Simulation summary

We ran DFT (r2SCAN) on α′H-Ca<sub>2</sub>SiO<sub>4</sub> [Pnma] and found that its formation energy is -3.29 eV per atom. Measurements on it find a formation enthalpy of -2317.9 kJ/mol (gamma).
We ran DFT (r2SCAN) on orthorhombic GaTl<sub>2</sub>F<sub>5</sub> [Cmcm] and found that its formation energy is -2.46 eV per atom.
We ran DFT (r2SCAN) on tetragonal Mn<sub>12</sub>Ge<sub>4</sub>N<sub>3</sub> [P4/m] and found that its formation energy is -0.34 eV per atom.
When cubic AlRhSc<sub>2</sub> [Fm-3m] is calculated with DFT (r2SCAN), the formation energy is -0.71 eV per atom.
We ran DFT (r2SCAN) on trigonal PtBaNa<sub>2</sub>H<sub>8</sub> [P-3m1] and found that its formation energy is -0.45 eV per atom.
When tetragonal ordered LiHf<sub>0.5</sub>Ti<sub>0.5</sub>IrGe [P-4m2] is calculated with DFT (r2SCAN), the formation energy is -0.80 eV per atom.
When Cu2MnAlSe4 [I-4] is calculated with DFT (r2SCAN), the formation energy is -0.66 eV per atom.
When A15-type V<sub>3</sub>Ge is calculated with DFT (r2SCAN), the formation energy is -0.38 eV per atom. Experiment gives it a formation enthalpy of -141.2 kJ/mol, or -0.3659 eV/atom (cubic, 298 K).